[PBEsol ΔSCF on r2SCAN+rVV10 geometries] uncovered (0001) face of ruthenium, surface Ru atom (bonded to 9 Ru, and to Mo of the adsorbate; level with the adsorbate-free surface's top heavy atom) beside the adsorbed product of the step MoCl5 → MoCl4* + Cl*, θ = 0.99 nm⁻² (remark: its lab check passed, but had no case like this; the product may have lower forms): core-level Ru 3d5/2 binding energy (from the Fermi level, calibrated to one measured line) = 279.96 eV, core-level Ru 3d5/2 binding-energy shift (relative to the substrate's own line) = -0.03 eV
[r2SCAN ΔSCF on r2SCAN+rVV10 geometries] clean (110) surface of RuAl, surface Ru atom (bonded to H, 6 Al and 4 Ru, and to C and Ga of the adsorbate; 0.2 Å above the adsorbate-free surface's top heavy atom) beside intact adsorbed GaEt3, θ = 1.00 nm⁻² (remark: its lab check passed, but had no case like this; partly dissociated, with a bond stretched by over 18%; its calibration, in a metal, may not carry over; at best metastable, as a reacted form is lower): core-level Ru 3d5/2 binding energy (from the Fermi level, calibrated to one measured line) = 278.80 eV